DFT results

formula, system, theory, remark, result
M-phase (P21/c) ZrO₂ (001) film with 6 layers of metal ions and vacuum on both sides, "biaxially strained by -3%, no adsorbates", one-shot HSE06 on r2SCAN+rVV10 orbitals and geometries, not checked against measurements; the k-mesh can miss a band edge, average ionization potential of the two surfaces 8.43 eV; electron affinity χ (two-surface average) 3.10 eV; calculated band gap (counting any surface states) 5.32 eV
unsupported 5-cation-layer (111) slab cleaved from ferroelectric o-HfO₂ (Pca21), "P ∥ c, 2 H₂O(ads) per face and 1 H⁺ transferred (+ face → − face) per 45 Å² cell", r2SCAN+rVV10, the same calculation in HSE06 missed its lab check; sensitive to the arrangement of H; the k-mesh can miss a band edge, "IP (bulk VBM, P⁺ surface) 6.18 eV; ionization energy from the bulk VBM at the negative polar surface 6.50 eV"
M-phase (P21/c) Hf₀.₅Zr₀.₅O₂ (110) film with 8 layers of metal ions and vacuum on both sides, "interleaved Hf and Zr planes, each face modified by 3 replacement(s) of one O with 2 F per 38 Å² cell", one-shot HSE06 on r2SCAN+rVV10 orbitals and geometries, this method missed its lab check; the k-mesh can miss a band edge, bulk-based ionization potential (IP) of the surface with higher E_vac 10.62 eV; ionization energy (IE) from the bulk VBM to the lower of the two faces' vacuum levels 10.45 eV